DFT results

Formula  Symmetry  Method  Cell volume per atom [Å³/atom]
KScV3O5  P2/m  r²SCAN+U  11
SrNiSi2  Cmcm  PBE  18
HgCdS2  P-4m2  r²SCAN  26
LiLuWO5  P2_1/c  HSE06  12
Pd3IBr5  P1  HSE06+D3  27
Ti2H3  Pn-3m  r²SCAN  8
V5Mn4Sn  P4/mmm  r²SCAN  15
Bi2CuCoO6  R3  r²SCAN+rVV10  11